Computed values

Calculations on the reaction SiI3* → SiI2* + I* on Si-terminated ZrSi2(021) (axes c < a < b) with harmonic transition-state theory on optB88-vdW//rev-vdW-DF2 (remark: the same calculation in rev-vdW-DF2 missed its lab check on barriers; no saddle, as the path falls straight to the products) yield a log10 of the forward rate coefficient in s⁻¹ at 200 °C of 12.6, a log10 of the forward rate coefficient in s⁻¹ at 300 °C of 12.6, a log10 of the forward rate coefficient in s⁻¹ at 400 °C of 12.6 and a log10 of the reverse reaction rate per site in s⁻¹ at unit coverages and 300 °C of 5.2.